{"compound": "WMoC", "space_group": "Pca21", "method": "DFT (r2SCAN)", "volumetric mass density [g/cm3]": 13.00, "energy relative to the most stable decomposition products [meV atom⁻¹]": 49, "energy of cohesion [eV atom⁻¹]": 7.15, "D(EF) [per eV per atom]": 0.48}
{"compound": "TlNiCl3", "space_group": "P63/mmc", "method": "DFT (r2SCAN)", "volumetric mass density [g/cm3]": 5.13, "energy relative to the most stable decomposition products [meV atom⁻¹]": -16, "energy of cohesion [eV atom⁻¹]": 3.26}
{"compound": "K2AuIn", "space_group": "Cmcm", "method": "DFT (r2SCAN)", "volumetric mass density [g/cm3]": 4.41, "energy relative to the most stable decomposition products [meV atom⁻¹]": 70, "energy of cohesion [eV atom⁻¹]": 2.10, "D(EF) [per eV per atom]": 0.57}
{"compound": "LiCl·6H2O", "space_group": "P-4", "method": "r²SCAN+D3", "volumetric mass density [g/cm3]": 1.57}
{"compound": "GdFeO3-type bismuth nickelate", "method": "r²SCAN+U", "volumetric mass density [g/cm3]": 9.09, "energy relative to the most stable decomposition products [meV atom⁻¹]": 53, "D(EF) [per eV per atom]": 0.41}
{"compound": "Ce2Ni3Si5", "space_group": "Ibam", "method": "DFT (r2SCAN)", "volumetric mass density [g/cm3]": 6.34, "energy relative to the most stable decomposition products [meV atom⁻¹]": -9, "energy of cohesion [eV atom⁻¹]": 5.31, "D(EF) [per eV per atom]": 0.64}
{"compound": "VO (vanadium monoxide)", "space_group": "R3m", "method": "r²SCAN+U", "volumetric mass density [g/cm3]": 5.46, "energy relative to the most stable decomposition products [meV atom⁻¹]": 63, "measured": "VO (Fm-3m): density 5.758 g/cm³"}
{"compound": "AgLaPdO4", "space_group": "C2/c", "method": "DFT (PBE)", "volumetric mass density [g/cm3]": 7.24, "energy relative to the most stable decomposition products [meV atom⁻¹]": -18, "energy of cohesion [eV atom⁻¹]": 4.75, "D(EF) [per eV per atom]": 0.24}
{"compound": "Cr3MnB4", "space_group": "Pmm2", "method": "DFT (PBE)", "volumetric mass density [g/cm3]": 6.32, "energy relative to the most stable decomposition products [meV atom⁻¹]": 17, "energy of cohesion [eV atom⁻¹]": 5.66, "D(EF) [per eV per atom]": 0.64}
{"compound": "Cs3Nb4S8", "space_group": "P-6", "method": "DFT (r2SCAN)", "volumetric mass density [g/cm3]": 4.77, "energy of cohesion [eV atom⁻¹]": 4.81, "D(EF) [per eV per atom]": 0.26}
{"compound": "Mg3Pt4Zn", "space_group": "P4/mmm", "method": "DFT (r2SCAN)", "volumetric mass density [g/cm3]": 12.65, "energy relative to the most stable decomposition products [meV atom⁻¹]": -2, "energy of cohesion [eV atom⁻¹]": 4.51, "D(EF) [per eV per atom]": 0.21}
{"compound": "OsNF2", "space_group": "Cc", "method": "DFT (r2SCAN)", "volumetric mass density [g/cm3]": 7.75, "energy relative to the most stable decomposition products [meV atom⁻¹]": 85, "energy of cohesion [eV atom⁻¹]": 4.75, "D(EF) [per eV per atom]": 0.22}
{"compound": "Mn3Fe2IrPt4", "space_group": "P4/mmm", "method": "DFT (PBE)", "volumetric mass density [g/cm3]": 14.60, "energy relative to the most stable decomposition products [meV atom⁻¹]": 7, "energy of cohesion [eV atom⁻¹]": 5.44, "D(EF) [per eV per atom]": 0.58}
{"compound": "Tl2HgBr4", "space_group": "Pbam", "method": "r²SCAN+rVV10", "volumetric mass density [g/cm3]": 6.70, "energy relative to the most stable decomposition products [meV atom⁻¹]": 32, "energy of cohesion [eV atom⁻¹]": 2.39}
{"compound": "Lu3Pd3Ge2Si", "space_group": "P-62m", "method": "DFT (PBE)", "volumetric mass density [g/cm3]": 10.22, "energy relative to the most stable decomposition products [meV atom⁻¹]": 7, "energy of cohesion [eV atom⁻¹]": 4.90, "D(EF) [per eV per atom]": 0.54}
{"compound": "YB3C3", "space_group": "Pm-3n", "system": "no spin", "method": "DFT (PBE)", "volumetric mass density [g/cm3]": 4.71, "energy of cohesion [eV atom⁻¹]": 6.71}